[r2SCAN+rVV10] Tl3MgIn3Br8 [R-3m]: field gradient Vzz (Tl) = 7.32 ×10²¹ V/m², field gradient's asymmetry (Tl) = 0.41, field gradient Vzz (Mg) = 0.019 ×10²¹ V/m², field gradient's asymmetry (Mg) = 0.00, quadrupole coupling size (Mg) = 0.091 MHz, highest NQR line (Mg) = 0.027 MHz